Computed values

Within MACE-MPA-0 (machine-learned potential), Pd5PbGe in P4/mmm, #123 is found to have a single-crystal elastic constant C44 of 44.40 GPa, a Hill-averaged Poisson ratio of 0.351, a longitudinal wave speed cL in a polycrystal of 4.011 km s⁻¹, a transverse wave speed cT in a polycrystalline solid of 1.923 km s⁻¹ and a Debye characteristic temperature from elastic data of 249.9 K.
Within PET-OMat-S (machine-learned potential), MgAg2HfSe4 in I-4, #82 is found to have a single-crystal elastic constant C44 of 14.52 GPa, a Hill-averaged Poisson ratio of 0.384, a longitudinal wave speed cL in a polycrystal of 3.327 km s⁻¹, a transverse wave speed cT in a polycrystalline solid of 1.444 km s⁻¹ and a Debye characteristic temperature from elastic data of 160.2 K.
Rb2CaCl2Br2 in I4/mmm, #139 was studied in SevenNet-l3i5 (machine-learned potential), where its single-crystal elastic constant C44 equals 5.06 GPa, its Hill-averaged Poisson ratio equals 0.298, its longitudinal wave speed cL in a polycrystal equals 3.107 km s⁻¹, its transverse wave speed cT in a polycrystalline solid equals 1.667 km s⁻¹ and its Debye characteristic temperature from elastic data equals 166.9 K.
LiCd2GaTe4 in I-42m, #121 was studied in PET-OMAD-S (machine-learned potential), where its single-crystal elastic constant C44 equals 18.40 GPa, its Hill-averaged Poisson ratio equals 0.329, its longitudinal wave speed cL in a polycrystal equals 3.108 km s⁻¹, its transverse wave speed cT in a polycrystalline solid equals 1.568 km s⁻¹ and its Debye characteristic temperature from elastic data equals 165.2 K.